Relaxed structures from a DFT study of CoCp(CO)2 adsorbed on Co/Si-terminated CoSi(100) precovered with 15.4 H per nm²

They can include metastable forms and reference structures, such as a clean host or a free molecule. Learned potentials proposed many of the starting structures, and made any amorphous part.

A slab (C7Co65H29O2Si64), relaxed in rev-vdW-DF2 with the first 64 atoms held:
167
Lattice="12.4992 0 0 0 12.4992 0 0 0 27.5" pbc="T T F"
Co 0 2.219 6
Co 6.25 2.219 6
Co 3.125 5.344 6
Co 9.374 5.344 6
Co 0 8.469 6
Co 6.25 8.469 6
Co 3.125 11.594 6
Co 9.374 11.594 6
Si 0.983 0 6.055
Si 7.232 0 6.055
Si 4.107 3.125 6.055
Si 10.357 3.125 6.055
Si 0.983 6.25 6.055
Si 7.232 6.25 6.055
Si 4.107 9.374 6.055
Si 10.357 9.374 6.055
Si 4.687 0.58 6.874
Si 10.937 0.58 6.874
Co 2.468 1.562 6.929
Co 8.718 1.562 6.929
Si 1.562 3.704 6.874
Si 7.812 3.704 6.874
Co 5.593 4.687 6.929
Co 11.842 4.687 6.929
Si 4.687 6.829 6.874
Si 10.937 6.829 6.874
Co 2.468 7.812 6.929
Co 8.718 7.812 6.929
Si 1.562 9.954 6.874
Si 7.812 9.954 6.874
Co 5.593 10.937 6.929
Co 11.842 10.937 6.929
Co 4.687 2.468 8.21
Co 10.937 2.468 8.21
Co 1.562 5.593 8.21
Co 7.812 5.593 8.21
Co 4.687 8.718 8.21
Co 10.937 8.718 8.21
Co 1.562 11.842 8.21
Co 7.812 11.842 8.21
Si 0.58 1.562 8.264
Si 6.829 1.562 8.264
Si 3.704 4.687 8.264
Si 9.954 4.687 8.264
Si 0.58 7.812 8.264
Si 6.829 7.812 8.264
Si 3.704 10.937 8.264
Si 9.954 10.937 8.264
Co 5.344 0 9.138
Co 11.594 0 9.138
Si 3.125 0.983 9.084
Si 9.374 0.983 9.084
Co 2.219 3.125 9.138
Co 8.469 3.125 9.138
Si 0 4.107 9.084
Si 6.25 4.107 9.084
Co 5.344 6.25 9.138
Co 11.594 6.25 9.138
Si 3.125 7.232 9.084
Si 9.374 7.232 9.084
Co 2.219 9.374 9.138
Co 8.469 9.374 9.138
Si 0 10.357 9.084
Si 6.25 10.357 9.084
Co 0.008 2.208 10.412
Co 6.247 2.211 10.424
Co 3.113 5.335 10.427
Co 9.377 5.326 10.422
Co 6.236 8.463 10.432
Co 12.494 8.457 10.419
Co 3.122 11.589 10.436
Co 9.365 11.585 10.422
Si 0.993 0.003 10.477
Si 7.234 0.012 10.48
Si 4.113 3.138 10.473
Si 10.372 3.13 10.478
Si 0.983 6.247 10.475
Si 7.239 6.265 10.478
Si 4.114 9.404 10.471
Si 10.358 9.38 10.484
Si 4.698 0.562 11.303
Si 10.935 0.568 11.265
Co 2.513 1.546 11.348
Si 1.558 3.679 11.293
Si 7.809 3.695 11.28
Si 4.683 6.818 11.281
Si 10.925 6.808 11.285
Co 2.489 7.796 11.345
Si 1.562 9.934 11.287
Si 7.795 9.94 11.286
Co 8.741 1.575 11.36
Co 5.608 4.703 11.364
Co 11.874 4.67 11.368
Co 8.726 7.803 11.354
Co 5.612 10.95 11.39
Co 11.867 10.936 11.354
Co 11.005 2.43 12.616
Co 4.719 2.47 12.626
Co 7.838 5.567 12.604
Co 4.659 8.704 12.602
Co 10.988 8.703 12.633
Co 1.605 11.827 12.648
Co 7.811 11.816 12.622
Si 0.598 1.48 12.719
Si 6.831 1.494 12.701
Si 3.693 4.622 12.71
Si 9.946 4.615 12.746
Co 1.599 5.591 12.654
Si 0.562 7.734 12.706
Si 9.938 10.878 12.734
Si 6.796 7.825 12.774
Si 3.726 10.888 12.767
Si 3.187 0.91 13.516
Si 9.457 0.888 13.488
Co 2.134 3.015 13.484
Si 0.064 4.043 13.541
Si 6.288 4.048 13.512
Co 11.495 6.145 13.491
Si 3.142 7.179 13.525
Si 9.42 7.19 13.517
Co 2.118 9.269 13.481
Co 8.456 9.303 13.464
Si 0.036 10.309 13.506
Co 11.531 12.423 13.483
Co 8.423 3.052 13.568
Co 5.307 6.207 13.572
Co 5.316 12.484 13.603
Si 6.343 10.321 13.712
H 5.036 9.157 14.035
H 8.223 12.345 14.045
H 11.426 2.945 14.105
H 5.078 2.987 14.084
H 1.97 6.05 14.131
H 8.294 6.091 14.088
H 11.385 9.182 14.107
H 1.941 12.287 14.118
H 9.368 3.99 14.362
H 6.262 7.13 14.374
H 8.987 10.151 14.566
H 11.754 11.372 14.645
H 8.779 1.918 14.657
H 2.551 1.963 14.667
H 7.441 3.396 14.706
H 1.35 3.511 14.708
H 5.626 5.086 14.675
H 11.89 5.104 14.671
H 4.307 6.551 14.7
H 10.685 6.651 14.702
H 2.479 8.21 14.665
H 8.599 8.275 14.659
H 1.228 9.713 14.668
H 11.543 0.663 14.77
C 5.55 0.668 15.261
H 2.999 10.503 15.559
Co 5.76 11.245 15.888
O 5.621 1.598 15.992
H 4.776 8.527 16.067
C 7.438 11.544 16.183
C 3.807 10.549 16.288
C 4.743 9.501 16.547
O 8.515 11.745 16.552
H 3.554 0.089 17.193
C 4.086 11.641 17.169
C 5.646 9.978 17.532
H 6.501 9.437 17.931
C 5.229 11.309 17.925
H 5.73 11.945 18.649

A slab (C7Co65H29O2Si64), relaxed in rev-vdW-DF2 with the first 64 atoms held:
167
Lattice="12.4992 0 0 0 12.4992 0 0 0 27.5" pbc="T T F"
Co 0 2.219 6
Co 6.25 2.219 6
Co 3.125 5.344 6
Co 9.374 5.344 6
Co 0 8.469 6
Co 6.25 8.469 6
Co 3.125 11.594 6
Co 9.374 11.594 6
Si 0.983 0 6.055
Si 7.232 0 6.055
Si 4.107 3.125 6.055
Si 10.357 3.125 6.055
Si 0.983 6.25 6.055
Si 7.232 6.25 6.055
Si 4.107 9.374 6.055
Si 10.357 9.374 6.055
Si 4.687 0.58 6.874
Si 10.937 0.58 6.874
Co 2.468 1.562 6.929
Co 8.718 1.562 6.929
Si 1.562 3.704 6.874
Si 7.812 3.704 6.874
Co 5.593 4.687 6.929
Co 11.842 4.687 6.929
Si 4.687 6.829 6.874
Si 10.937 6.829 6.874
Co 2.468 7.812 6.929
Co 8.718 7.812 6.929
Si 1.562 9.954 6.874
Si 7.812 9.954 6.874
Co 5.593 10.937 6.929
Co 11.842 10.937 6.929
Co 4.687 2.468 8.21
Co 10.937 2.468 8.21
Co 1.562 5.593 8.21
Co 7.812 5.593 8.21
Co 4.687 8.718 8.21
Co 10.937 8.718 8.21
Co 1.562 11.842 8.21
Co 7.812 11.842 8.21
Si 0.58 1.562 8.264
Si 6.829 1.562 8.264
Si 3.704 4.687 8.264
Si 9.954 4.687 8.264
Si 0.58 7.812 8.264
Si 6.829 7.812 8.264
Si 3.704 10.937 8.264
Si 9.954 10.937 8.264
Co 5.344 0 9.138
Co 11.594 0 9.138
Si 3.125 0.983 9.084
Si 9.374 0.983 9.084
Co 2.219 3.125 9.138
Co 8.469 3.125 9.138
Si 0 4.107 9.084
Si 6.25 4.107 9.084
Co 5.344 6.25 9.138
Co 11.594 6.25 9.138
Si 3.125 7.232 9.084
Si 9.374 7.232 9.084
Co 2.219 9.374 9.138
Co 8.469 9.374 9.138
Si 0 10.357 9.084
Si 6.25 10.357 9.084
Co 0.005 2.206 10.413
Co 6.246 2.211 10.425
Co 3.112 5.335 10.426
Co 9.377 5.326 10.421
Co 6.237 8.466 10.432
Co 12.494 8.455 10.419
Co 3.12 11.59 10.438
Co 9.37 11.583 10.421
Si 0.991 0.002 10.474
Si 7.236 0.011 10.485
Si 4.112 3.138 10.472
Si 10.372 3.128 10.478
Si 0.983 6.246 10.474
Si 7.239 6.268 10.478
Si 4.115 9.408 10.471
Si 10.36 9.376 10.479
Si 4.697 0.563 11.304
Si 10.932 0.56 11.274
Co 2.51 1.546 11.349
Si 1.557 3.679 11.293
Si 7.806 3.698 11.277
Si 4.683 6.82 11.279
Si 10.925 6.806 11.286
Co 2.489 7.797 11.343
Si 1.562 9.936 11.287
Si 7.795 9.945 11.289
Co 11.875 10.924 11.348
Co 8.742 1.579 11.36
Co 5.605 4.705 11.361
Co 11.873 4.669 11.366
Co 8.727 7.805 11.356
Co 5.615 10.952 11.393
Co 11.012 2.437 12.623
Co 4.713 2.473 12.626
Co 7.835 5.569 12.603
Co 4.658 8.706 12.599
Co 10.987 8.697 12.636
Co 1.59 11.835 12.65
Co 7.83 11.822 12.633
Si 0.591 1.482 12.715
Si 6.824 1.497 12.7
Si 3.69 4.625 12.706
Si 9.944 4.618 12.743
Co 1.596 5.591 12.654
Si 0.563 7.731 12.704
Si 9.942 10.858 12.715
Si 6.793 7.826 12.773
Si 3.722 10.891 12.77
Si 3.183 0.91 13.518
Si 9.45 0.92 13.493
Co 2.135 3.018 13.485
Si 0.059 4.04 13.541
Si 6.281 4.051 13.509
Co 11.493 6.141 13.494
Si 3.14 7.178 13.522
Si 9.418 7.187 13.519
Co 2.12 9.268 13.475
Co 8.454 9.301 13.466
Si 0.038 10.293 13.516
Co 11.494 12.386 13.483
Co 8.417 3.063 13.568
Co 5.303 6.209 13.571
Co 5.312 12.487 13.605
Si 6.345 10.326 13.711
H 5.042 9.162 14.029
H 11.414 2.914 14.113
H 5.07 2.989 14.083
H 1.967 6.048 14.131
H 8.289 6.091 14.089
H 11.379 9.166 14.111
H 1.927 12.295 14.122
H 8.268 12.359 14.061
H 9.359 4 14.363
H 6.26 7.133 14.372
H 8.979 10.143 14.574
H 10.722 0.403 14.705
H 8.759 1.946 14.664
H 2.548 1.962 14.667
H 7.434 3.407 14.704
H 1.33 3.504 14.704
H 5.622 5.089 14.674
H 11.89 5.097 14.675
H 4.305 6.554 14.7
H 10.68 6.647 14.704
H 2.485 8.215 14.663
H 8.596 8.273 14.661
H 1.253 9.716 14.672
H 11.872 11.344 14.662
C 5.558 0.671 15.261
H 2.965 10.605 15.585
Co 5.756 11.246 15.888
O 5.638 1.601 15.991
H 4.678 8.557 16.017
C 7.434 11.535 16.189
C 3.785 10.606 16.302
C 4.688 9.519 16.521
O 8.511 11.729 16.565
C 4.116 11.664 17.205
H 3.619 0.13 17.263
C 5.622 9.937 17.501
H 6.463 9.356 17.872
C 5.259 11.273 17.932
H 5.793 11.871 18.666

A slab (C7Co65H29O2Si64), relaxed in rev-vdW-DF2 with the first 64 atoms held:
167
Lattice="12.4992 0 0 0 12.4992 0 0 0 27.5" pbc="T T F"
Co 0 2.219 6
Co 6.25 2.219 6
Co 3.125 5.344 6
Co 9.374 5.344 6
Co 0 8.469 6
Co 6.25 8.469 6
Co 3.125 11.594 6
Co 9.374 11.594 6
Si 0.983 0 6.055
Si 7.232 0 6.055
Si 4.107 3.125 6.055
Si 10.357 3.125 6.055
Si 0.983 6.25 6.055
Si 7.232 6.25 6.055
Si 4.107 9.374 6.055
Si 10.357 9.374 6.055
Si 4.687 0.58 6.874
Si 10.937 0.58 6.874
Co 2.468 1.562 6.929
Co 8.718 1.562 6.929
Si 1.562 3.704 6.874
Si 7.812 3.704 6.874
Co 5.593 4.687 6.929
Co 11.842 4.687 6.929
Si 4.687 6.829 6.874
Si 10.937 6.829 6.874
Co 2.468 7.812 6.929
Co 8.718 7.812 6.929
Si 1.562 9.954 6.874
Si 7.812 9.954 6.874
Co 5.593 10.937 6.929
Co 11.842 10.937 6.929
Co 4.687 2.468 8.21
Co 10.937 2.468 8.21
Co 1.562 5.593 8.21
Co 7.812 5.593 8.21
Co 4.687 8.718 8.21
Co 10.937 8.718 8.21
Co 1.562 11.842 8.21
Co 7.812 11.842 8.21
Si 0.58 1.562 8.264
Si 6.829 1.562 8.264
Si 3.704 4.687 8.264
Si 9.954 4.687 8.264
Si 0.58 7.812 8.264
Si 6.829 7.812 8.264
Si 3.704 10.937 8.264
Si 9.954 10.937 8.264
Co 5.344 0 9.138
Co 11.594 0 9.138
Si 3.125 0.983 9.084
Si 9.374 0.983 9.084
Co 2.219 3.125 9.138
Co 8.469 3.125 9.138
Si 0 4.107 9.084
Si 6.25 4.107 9.084
Co 5.344 6.25 9.138
Co 11.594 6.25 9.138
Si 3.125 7.232 9.084
Si 9.374 7.232 9.084
Co 2.219 9.374 9.138
Co 8.469 9.374 9.138
Si 0 10.357 9.084
Si 6.25 10.357 9.084
Co 0.005 2.206 10.413
Co 6.246 2.211 10.425
Co 3.112 5.335 10.426
Co 9.377 5.326 10.421
Co 6.237 8.466 10.433
Co 12.493 8.454 10.42
Co 3.12 11.59 10.438
Co 9.37 11.583 10.42
Si 0.991 0.002 10.474
Si 7.236 0.011 10.485
Si 4.112 3.138 10.472
Si 10.372 3.128 10.478
Si 0.983 6.246 10.474
Si 7.239 6.268 10.478
Si 4.115 9.408 10.472
Si 10.36 9.376 10.479
Si 4.697 0.563 11.304
Si 10.932 0.56 11.274
Co 2.51 1.546 11.349
Si 1.557 3.679 11.293
Si 7.806 3.698 11.277
Si 4.683 6.821 11.28
Si 10.925 6.806 11.286
Co 2.49 7.796 11.343
Si 1.562 9.935 11.287
Si 7.795 9.945 11.289
Co 11.875 10.925 11.347
Co 8.742 1.579 11.36
Co 5.605 4.705 11.361
Co 11.873 4.669 11.366
Co 8.726 7.805 11.357
Co 5.616 10.952 11.393
Co 11.012 2.437 12.623
Co 4.712 2.473 12.625
Co 7.835 5.569 12.603
Co 4.658 8.707 12.601
Co 10.986 8.697 12.636
Co 7.83 11.822 12.632
Si 0.591 1.481 12.715
Si 6.824 1.497 12.7
Si 3.69 4.625 12.706
Si 9.944 4.618 12.743
Co 1.597 5.59 12.654
Si 0.563 7.73 12.704
Si 9.942 10.858 12.715
Co 1.59 11.835 12.65
Si 6.793 7.826 12.774
Si 3.722 10.891 12.768
Si 3.182 0.909 13.517
Si 9.45 0.92 13.492
Co 2.135 3.018 13.485
Si 0.059 4.04 13.541
Si 6.281 4.051 13.508
Co 11.493 6.14 13.494
Si 3.14 7.178 13.523
Si 9.418 7.187 13.519
Co 2.119 9.268 13.476
Co 8.453 9.301 13.467
Si 0.037 10.293 13.515
Co 11.493 12.387 13.483
Co 8.417 3.063 13.568
Co 5.304 6.209 13.571
Co 5.312 12.488 13.604
Si 6.345 10.327 13.713
H 5.04 9.162 14.033
H 11.414 2.914 14.113
H 5.07 2.99 14.082
H 1.967 6.048 14.131
H 8.289 6.091 14.089
H 11.378 9.166 14.112
H 1.928 12.292 14.123
H 8.269 12.358 14.06
H 9.359 4 14.363
H 6.261 7.132 14.372
H 8.966 10.138 14.584
H 10.722 0.403 14.705
H 8.758 1.946 14.664
H 2.549 1.961 14.667
H 7.434 3.407 14.704
H 1.33 3.503 14.704
H 5.622 5.088 14.674
H 11.89 5.097 14.675
H 4.306 6.554 14.7
H 10.68 6.647 14.704
H 2.483 8.211 14.663
H 8.597 8.273 14.661
H 1.248 9.713 14.671
H 11.871 11.344 14.662
C 5.551 0.675 15.26
H 2.999 10.511 15.556
Co 5.76 11.252 15.889
O 5.623 1.605 15.99
H 4.773 8.535 16.069
C 7.436 11.552 16.189
C 3.805 10.558 16.287
C 4.74 9.51 16.549
O 8.511 11.752 16.564
H 3.552 0.1 17.189
C 4.083 11.651 17.167
C 5.641 9.987 17.535
H 6.495 9.446 17.936
C 5.225 11.319 17.925
H 5.725 11.956 18.65

A slab (C7Co65H29O2Si64), relaxed in rev-vdW-DF2 with the first 64 atoms held:
167
Lattice="12.4992 0 0 0 12.4992 0 0 0 27.5" pbc="T T F"
Co 0 2.219 6
Co 6.25 2.219 6
Co 3.125 5.344 6
Co 9.374 5.344 6
Co 0 8.469 6
Co 6.25 8.469 6
Co 3.125 11.594 6
Co 9.374 11.594 6
Si 0.983 0 6.055
Si 7.232 0 6.055
Si 4.107 3.125 6.055
Si 10.357 3.125 6.055
Si 0.983 6.25 6.055
Si 7.232 6.25 6.055
Si 4.107 9.374 6.055
Si 10.357 9.374 6.055
Si 4.687 0.58 6.874
Si 10.937 0.58 6.874
Co 2.468 1.562 6.929
Co 8.718 1.562 6.929
Si 1.562 3.704 6.874
Si 7.812 3.704 6.874
Co 5.593 4.687 6.929
Co 11.842 4.687 6.929
Si 4.687 6.829 6.874
Si 10.937 6.829 6.874
Co 2.468 7.812 6.929
Co 8.718 7.812 6.929
Si 1.562 9.954 6.874
Si 7.812 9.954 6.874
Co 5.593 10.937 6.929
Co 11.842 10.937 6.929
Co 4.687 2.468 8.21
Co 10.937 2.468 8.21
Co 1.562 5.593 8.21
Co 7.812 5.593 8.21
Co 4.687 8.718 8.21
Co 10.937 8.718 8.21
Co 1.562 11.842 8.21
Co 7.812 11.842 8.21
Si 0.58 1.562 8.264
Si 6.829 1.562 8.264
Si 3.704 4.687 8.264
Si 9.954 4.687 8.264
Si 0.58 7.812 8.264
Si 6.829 7.812 8.264
Si 3.704 10.937 8.264
Si 9.954 10.937 8.264
Co 5.344 0 9.138
Co 11.594 0 9.138
Si 3.125 0.983 9.084
Si 9.374 0.983 9.084
Co 2.219 3.125 9.138
Co 8.469 3.125 9.138
Si 0 4.107 9.084
Si 6.25 4.107 9.084
Co 5.344 6.25 9.138
Co 11.594 6.25 9.138
Si 3.125 7.232 9.084
Si 9.374 7.232 9.084
Co 2.219 9.374 9.138
Co 8.469 9.374 9.138
Si 0 10.357 9.084
Si 6.25 10.357 9.084
Co 0.004 2.212 10.417
Co 6.256 2.212 10.417
Co 3.114 5.329 10.434
Co 9.362 5.326 10.435
Co 6.241 8.46 10.424
Co 12.488 8.456 10.422
Co 3.123 11.591 10.436
Co 9.367 11.581 10.418
Si 0.991 0.009 10.476
Si 7.237 0.004 10.488
Si 4.118 3.132 10.472
Si 10.368 3.126 10.477
Si 0.985 6.256 10.469
Si 7.234 6.261 10.471
Si 4.116 9.402 10.484
Si 10.358 9.38 10.474
Si 4.695 0.56 11.295
Si 10.931 0.556 11.276
Si 1.557 3.689 11.292
Si 7.804 3.694 11.291
Si 4.679 6.826 11.277
Si 10.929 6.816 11.28
Co 2.497 7.805 11.34
Co 8.75 7.8 11.343
Si 1.562 9.939 11.285
Si 7.788 9.934 11.297
Co 11.875 10.924 11.343
Co 2.494 1.571 11.364
Co 8.749 1.572 11.36
Co 5.607 4.683 11.362
Co 11.857 4.671 11.365
Co 5.615 10.95 11.392
Co 4.743 2.444 12.6
Co 11.018 2.439 12.626
Co 1.547 5.585 12.624
Co 7.795 5.595 12.629
Co 4.711 8.723 12.638
Co 10.959 8.717 12.642
Co 1.589 11.838 12.648
Co 7.848 11.818 12.648
Si 0.593 1.487 12.711
Si 6.839 1.496 12.701
Si 3.678 4.625 12.743
Si 9.927 4.617 12.745
Si 0.554 7.738 12.703
Si 6.8 7.771 12.718
Si 9.94 10.859 12.708
Si 3.715 10.89 12.772
Si 3.187 0.897 13.498
Si 9.453 0.917 13.498
Si 0.024 4.051 13.54
Si 6.272 4.065 13.532
Co 11.484 6.144 13.485
Co 5.229 6.162 13.488
Si 3.159 7.17 13.507
Si 9.418 7.152 13.509
Co 8.389 9.25 13.476
Co 2.114 9.266 13.471
Si 0.035 10.294 13.515
Co 11.504 12.396 13.479
Co 5.311 0.005 13.613
Co 2.183 3.059 13.571
Co 8.424 3.055 13.567
Si 6.313 10.366 13.689
H 11.395 2.901 14.115
H 5.135 2.966 14.07
H 1.981 6.084 14.1
H 8.227 6.089 14.111
H 5.113 9.141 14.082
H 11.351 9.184 14.118
H 1.904 12.297 14.115
H 8.28 12.319 14.078
H 3.124 4.002 14.364
H 9.355 3.999 14.364
H 2.495 8.207 14.648
H 10.713 0.393 14.7
H 2.538 1.928 14.674
H 8.761 1.936 14.67
H 1.194 3.418 14.704
H 7.436 3.4 14.699
H 5.613 5.124 14.67
H 11.869 5.111 14.677
H 4.471 6.67 14.715
H 10.741 6.685 14.707
H 8.768 8.228 14.653
H 7.673 9.645 14.736
H 1.256 9.71 14.673
H 11.883 11.347 14.658
C 5.546 0.712 15.264
H 2.986 10.555 15.558
Co 5.742 11.307 15.908
O 5.607 1.651 15.985
H 4.759 8.588 16.098
C 7.424 11.596 16.207
C 3.786 10.61 16.294
C 4.721 9.566 16.571
O 8.506 11.775 16.574
H 3.522 0.157 17.181
C 4.055 11.71 17.169
C 5.614 10.052 17.56
C 5.191 11.386 17.939
H 6.464 9.515 17.974
H 5.684 12.028 18.664

A slab (C7Co65H29O2Si64), relaxed in rev-vdW-DF2 with the first 64 atoms held:
167
Lattice="12.4992 0 0 0 12.4992 0 0 0 27.5" pbc="T T F"
Co 0 2.219 6
Co 6.25 2.219 6
Co 3.125 5.344 6
Co 9.374 5.344 6
Co 0 8.469 6
Co 6.25 8.469 6
Co 3.125 11.594 6
Co 9.374 11.594 6
Si 0.983 0 6.055
Si 7.232 0 6.055
Si 4.107 3.125 6.055
Si 10.357 3.125 6.055
Si 0.983 6.25 6.055
Si 7.232 6.25 6.055
Si 4.107 9.374 6.055
Si 10.357 9.374 6.055
Si 4.687 0.58 6.874
Si 10.937 0.58 6.874
Co 2.468 1.562 6.929
Co 8.718 1.562 6.929
Si 1.562 3.704 6.874
Si 7.812 3.704 6.874
Co 5.593 4.687 6.929
Co 11.842 4.687 6.929
Si 4.687 6.829 6.874
Si 10.937 6.829 6.874
Co 2.468 7.812 6.929
Co 8.718 7.812 6.929
Si 1.562 9.954 6.874
Si 7.812 9.954 6.874
Co 5.593 10.937 6.929
Co 11.842 10.937 6.929
Co 4.687 2.468 8.21
Co 10.937 2.468 8.21
Co 1.562 5.593 8.21
Co 7.812 5.593 8.21
Co 4.687 8.718 8.21
Co 10.937 8.718 8.21
Co 1.562 11.842 8.21
Co 7.812 11.842 8.21
Si 0.58 1.562 8.264
Si 6.829 1.562 8.264
Si 3.704 4.687 8.264
Si 9.954 4.687 8.264
Si 0.58 7.812 8.264
Si 6.829 7.812 8.264
Si 3.704 10.937 8.264
Si 9.954 10.937 8.264
Co 5.344 0 9.138
Co 11.594 0 9.138
Si 3.125 0.983 9.084
Si 9.374 0.983 9.084
Co 2.219 3.125 9.138
Co 8.469 3.125 9.138
Si 0 4.107 9.084
Si 6.25 4.107 9.084
Co 5.344 6.25 9.138
Co 11.594 6.25 9.138
Si 3.125 7.232 9.084
Si 9.374 7.232 9.084
Co 2.219 9.374 9.138
Co 8.469 9.374 9.138
Si 0 10.357 9.084
Si 6.25 10.357 9.084
Co 6.24 2.208 10.427
Co 12.488 2.207 10.427
Co 3.115 5.333 10.427
Co 9.364 5.332 10.427
Co 6.24 8.455 10.427
Co 12.489 8.457 10.428
Co 3.114 11.58 10.427
Co 9.365 11.581 10.428
Si 0.986 0.004 10.477
Si 7.236 0.003 10.478
Si 4.112 3.13 10.477
Si 10.36 3.129 10.478
Si 0.987 6.254 10.478
Si 7.236 6.253 10.479
Si 4.111 9.377 10.478
Si 10.361 9.378 10.478
Si 4.679 0.563 11.287
Si 10.928 0.563 11.293
Co 2.499 1.552 11.35
Si 1.553 3.688 11.289
Si 7.804 3.687 11.293
Si 4.679 6.812 11.293
Si 10.929 6.812 11.292
Si 1.554 9.936 11.292
Si 7.804 9.936 11.292
Co 5.627 10.922 11.35
Co 8.75 1.551 11.355
Co 5.625 4.676 11.356
Co 11.873 4.677 11.355
Co 2.499 7.801 11.358
Co 8.749 7.801 11.356
Co 11.872 10.927 11.357
Si 0.557 1.489 12.711
Si 6.809 1.491 12.712
Co 4.713 2.474 12.653
Co 10.958 2.47 12.655
Si 3.684 4.614 12.714
Si 9.932 4.614 12.713
Co 1.586 5.594 12.655
Co 7.834 5.595 12.656
Si 0.558 7.738 12.715
Si 6.807 7.739 12.713
Co 4.71 8.72 12.655
Co 10.96 8.721 12.656
Si 3.683 10.864 12.71
Si 9.932 10.865 12.715
Co 1.582 11.844 12.651
Co 7.836 11.845 12.655
Si 3.175 0.921 13.52
Si 9.416 0.919 13.537
Co 2.115 3.02 13.486
Co 8.368 3.019 13.496
Si 0.044 4.044 13.534
Si 6.294 4.044 13.541
Co 5.242 6.145 13.495
Co 11.491 6.144 13.495
Si 3.169 7.166 13.536
Si 9.418 7.168 13.535
Co 2.119 9.269 13.497
Co 8.367 9.269 13.495
Si 0.043 10.293 13.533
Si 6.294 10.296 13.534
Co 5.242 12.398 13.475
Co 11.493 12.395 13.499
H 5.098 2.929 14.135
H 11.349 2.932 14.133
H 1.972 6.052 14.133
H 8.22 6.054 14.133
H 5.1 9.182 14.133
H 11.345 9.179 14.133
H 1.981 12.313 14.122
H 8.215 12.305 14.133
H 4.463 0.405 14.701
H 10.684 0.386 14.713
H 2.505 1.967 14.654
H 8.749 1.966 14.673
H 1.322 3.507 14.71
H 7.558 3.502 14.713
H 5.623 5.09 14.674
H 11.881 5.09 14.672
H 4.433 6.627 14.711
H 10.682 6.633 14.709
H 2.506 8.216 14.674
H 8.754 8.215 14.672
H 1.305 9.755 14.71
H 7.559 9.761 14.71
H 5.62 11.343 14.661
H 11.882 11.341 14.675
H 3.128 11.06 16.04
H 1.295 0.513 16.43
O 3.793 3.811 16.849
O 6.809 0.943 16.852
C 2.994 11.654 16.942
C 3.855 2.671 17.05
C 2.039 0.171 17.148
C 5.668 0.953 17.054
Co 3.973 0.98 17.391
C 3.792 11.566 18.14
H 4.63 10.889 18.286
C 2.225 0.698 18.484
H 1.645 1.503 18.926
C 3.28 12.486 19.11
H 3.657 0.142 20.116
